Simulation summary

Ag2ZrTe3 [No. 12]; r²SCAN+rVV10; average Ag Bader charge: 0.05 e; average Zr Bader charge: 1.75 e; average Te Bader charge: -0.62 e
Y4CoGa3 [No. 25]; r2SCAN; average volume of yttrium atoms by Bader partitioning: 18.0 Å^3; average volume of cobalt atoms by Bader partitioning: 26.9 Å^3; average volume of gallium atoms by Bader partitioning: 28.7 Å^3
TlCoUS3 [No. 63]; r2SCAN; volume: 24.0 Å³/atom
La11Pt4Ga9 [No. 65]; r2SCAN; electron occupation of the 5d subshell per lanthanum atom: 2.2; band center ε_5d − EF of occupied La states: -2.29 eV; electron occupation of the 4f subshell per lanthanum atom: 0.2; band center ε_4f − EF of occupied La states: -1.63 eV; electron occupation of the 5d subshell per platinum atom: 8.8; band center ε_5d − EF of occupied Pt states: -3.62 eV
ZrPdPtZn [No. 216]; r2SCAN; theoretical bandgap energy: 0.00 eV
La2B5 [No. 15]; r2SCAN; average La Bader charge: 1.32 e; average B Bader charge: -0.53 e
CaNi4Ga [No. 65]; r2SCAN; average Ca Bader charge: 1.35 e; average Ni Bader charge: -0.36 e; average Ga Bader charge: 0.07 e
NbNi6Ga [No. 123]; r2SCAN; imaginary part of the interband dielectric function at 3 eV: 17; imaginary part of the interband dielectric function at 5 eV: 7.5